crystal & symmetry & case & method & longest center-to-vertex distance in the Ti coordination polyhedron [angstrom] & mean transverse normal strain [%] \\
\hline
ZrTi3O8 & C222 & +1.5% uniaxial strain along [010] & DFT (PBE) & 2.105 & -0.461 \\